Calculated properties

Compound, Case, Functional, Remark, Initial-state Al 2p binding-energy shift from the perfect crystal (mean over 5 atoms 3.0 Å from the defect's centre) [eV]
corundum (Al2O3), "hafnium substituting for aluminum paired with zirconium substituting for aluminum (Hf_Al–Zr_Al), charge state 0", r2SCAN meta-GGA, "such values missed their lab check, which had only other elements", -0.01